First-principles data

We ran LAK on r2SCAN geometries on the O atom (of those within 4 Å) whose 1s level changes most at an O vacancy (charge 0) in InGaZnO4 quenched into the amorphous state at 270 K ps⁻¹ (remark: such values missed their lab check; a learned potential made the glass; some sites may ionize in a larger cell; some sites aren't minima in HSE06; some sites include a lasting rearrangement of the glass) and found that its average absolute ¹⁷O quadrupole coupling constant C_Q for the 3 sites where O is bonded to 2 In and 2 Zn is 2.12 MHz, its size of the quadrupole coupling C_Q of ¹⁷O (mean over the 4 sites where it's bonded to 3 In) is 3.70 MHz and its size of the quadrupole coupling C_Q of ¹⁷O (mean over the 3 sites where it's bonded to 1 In, 1 Ga and 1 Zn) is 4.65 MHz.